With HSEsol, we obtain for the (110) surface of Rh2ZnGe (P4/mmm) (4.2 Å film) a DOS within ~0.2 eV of E$_{F}$ of 0.477 states/eV per atom.
With GGA-PBEsol, we obtain for a Cl$_{\mathrm{P}}$ center (next to 3 Mn and 6 Rh) in MnRhP (P$\bar{6}$2m, No. 189) (substitution level 1/9) a DOS within ~0.4 eV of E$_{F}$ of 0.507 states/eV per atom, a spin polarization around the Fermi energy of -32.28 %, a cell spin magnetic moment of 27.17 μ_B and a maximum spin magnetic moment on a single atom of 3.206 μ_B.
With BLYP, we obtain for the (100) surface of NbW2Mo8 (C2/m) (16.8 Å film) a vacuum work function of 3.26 eV.
With mBEEF, we obtain for a neutral Ge$_{\mathrm{Sn}}$ center in AgSn$_{2}$GeAs$_{4}$ (I$\bar{4}$2m, No. 121) (cell size N$_{atoms}$ = 32) a DOS within ~0.4 eV of E$_{F}$ of 0.296 states/eV per atom.
Calculations on Ag$_{2}$CuAl$_{4}$ (Imm2, No. 44) with HSE yield a DOS within ~0.4 eV of E$_{F}$ of 0.283 states/eV per atom.
With vdW-DF-cx, we obtain for Re substituting for In in zinc-blende InAs (F-43m) (3.7% Re) (remark: doubtful) a cell spin magnetic moment of 0.500 μ_B and a maximum spin magnetic moment on a single atom of 0.225 μ_B.
Calculations on the (100) surface plane of Cd$_{2}$HgTe$_{3}$ (Pmn2$_{1}$, No. 31) (thickness t = 4.6 Å) with GGA-PBEsol yield an electron affinity χ of 3.51 eV.
With WC, we obtain for InGaAlAsSb$_{2}$ (P1, No. 1) (remark: doubtful: it includes the strain energy of another functional's geometry) a Ga$_{2}$AlAsSb$_{2}$–In$_{2}$AlAsSb$_{2}$ mixing energy (Cm endmembers as reference) of -4.804 meV per atom.
With HSE, we obtain for Hf substituting for Pb (6-fold site) in Pb3O4 (P42/mbc) (1 in 12) (remark: doubtful: two programs disagree under PBEsol) a substitution energy E$_{sub}$ of -8.10 eV.
Calculations on a Rh$_{\mathrm{Cu}}$ center in cuprite Cu$_{2}$O (substitution level 1/16) with MS1 (remark: doubtful: it includes the strain energy of another functional's geometry) yield a substitution energy E$_{sub}$ of 1.09 eV.
With HSE, we obtain for Ba$_{2}$CaTi$_{3}$F$_{18}$ (Immm, No. 71) (remark: doubtful: it includes the strain energy of another functional's geometry) a BaTiF$_{6}$–CaTiF$_{6}$ mixing energy (Fm$\bar{3}$m endmembers as reference) of 12.85 meV per atom.
With SCAN, we obtain for ordered CdS$_{0.75}$Te$_{0.125}$Se$_{0.125}$ (Pm, No. 6) a photon energy at which the absorption coefficient reaches 10 μm⁻¹ of 2.838 eV, a reflectivity at 589 nm of 20.81 %, an optical constant n at 589 nm of 2.652, an optical constant k at λ = 589 nm of 0.243, an optical constant n at 193 nm of 1.869 and an optical constant k at λ = 193 nm of 1.778.
Calculations on a Ga$_{\mathrm{Al}}$ center in Ti$_{2}$Rh$_{2}$CoCuAl$_{2}$ (P$\bar{4}$m2, No. 115) (substitution level 1/8) with GGA-PBEsol yield a substitution energy E$_{sub}$ of 0.37 eV.
Calculations on Y2CoIr2Rh (C2/m) with WC (remark: doubtful: it includes the strain energy of another functional's geometry) yield an Y$_{2}$Ir$_{3}$Rh–Y$_{2}$Co$_{3}$Rh mixing energy (R$\bar{3}$m endmembers as reference) of -33.20 meV per atom.
Calculations on the (110) surface plane of WCu$_{4}$Al$_{3}$ (P4/mmm, No. 123) (thickness t = 5.8 Å) with HSE yield a vacuum work function of 4.46 eV.
With HSE, we obtain for zinc-blende HgSe (F-43m) a calculated band-gap energy of 0.00 eV. In the lab, it shows a band gap of 0.0 eV (zero-gap material).
Calculations on the (001) surface plane of TaRh$_{2}$ (Pnma, No. 62) (thickness t = 16.5 Å) with HISS (remark: doubtful: it includes the strain energy of another functional's geometry) yield a surface energy per unit area of 2.60 J/m².
Calculations on the (100) surface plane of Ag$_{7}$Cu$_{2}$ (C2/m, No. 12) (thickness t = 8.6 Å) with HSE yield a DOS within ~0.2 eV of E$_{F}$ of 0.242 states/eV per atom.
With PET-OMat-S (machine-learned potential), we obtain for NiAgZn$_{4}$ (C2/m, No. 12) (remark: without LO-TO splitting) a highest optical phonon frequency at Γ of 220 1/cm.
Calculations on a neutral N interstitial in NbCuAl2 (P4/mmm) (32-atom cell) with r2SCAN+SOC yield a DOS within ~0.4 eV of E$_{F}$ of 0.283 states/eV per atom.
Calculations on ordered MoS$_{0.5}$Te$_{1.5}$ (Pmn2$_{1}$, No. 31) with mTASK yield an electron effective mass m* of 0.68 m₀.
With r²SCAN, we obtain for the (110) surface plane of Ir$_{2}$Co$_{2}$NiAl$_{5}$ (P2/m, No. 10) (thickness t = 5.3 Å) a vacuum work function of 4.50 eV.
With PET-OMat-S+D3(BJ) (machine-learned potential), we obtain for the (110) surface plane of Ti$_{2}$Pt$_{2}$GaSb (I$\bar{4}$2d, No. 122) (thickness t = 8.6 Å) a surface energy per unit area of 2.12 J/m².
With HSE, we obtain for Sn substituting for Al in Ca2MgAl3 (R-3m) (1 in 24) a substitution energy E$_{sub}$ of -0.48 eV.
With r²SCAN, we obtain for TlHF2 (I4/mcm) a hole effective mass (harmonic mean over directions) of 1.080 m₀.
Calculations on the (010) surface plane of InSn$_{3}$Bi (P2$_{1}$/m, No. 11) (thickness t = 6.0 Å) with LDA yield a vacuum work function of 4.12 eV.
Calculations on Cs2YbBr3Cl (Immm) with r²SCAN yield a bulk modulus of 19 GPa.
With SevenNet-0 (machine-learned potential), we obtain for LuY$_{2}$Fe$_{9}$ (R$\bar{3}$m, No. 166) a volume of 15.1 Å³ per atom.
With r²SCAN, we obtain for a neutral Zr-on-Pd antisite in Zr4CoPd (P4/mcc) (24-atom cell) an average outward displacement of the defect's nearest neighbors of 0.078 Å and a maximum atomic displacement in the host lattice of 0.095 Å.
With PET-OMAD-S+D3(BJ) (machine-learned potential), we obtain for a neutral Va$_{\mathrm{Ba}}$ center in BaSb$_{2}$P (C2/m, No. 12) (pure-element reservoirs, 32-atom supercell) an E$_{form}$ of 3.82 eV.
With PET-OMat-S (machine-learned potential), we obtain for a neutral Pd$_{\mathrm{Fe}}$ center (site 1 of 4) in Fe$_{15}$Pd (Pm$\bar{3}$m, No. 221) (32-atom host supercell, Fe-rich regime) an E$_{form}$ of 0.26 eV.
Calculations on BaAg$_{2}$O$_{2}$ (I4$_{1}$/amd, No. 141) with GGA-PBEsol yield a photon energy at which the absorption coefficient reaches 10 μm⁻¹ of 2.361 eV, a reflectivity at 589 nm of 25.63 %, an optical constant n at 589 nm of 3.036, an optical constant k at λ = 589 nm of 0.201, an optical constant n at 193 nm of 1.603 and an optical constant k at λ = 193 nm of 1.279.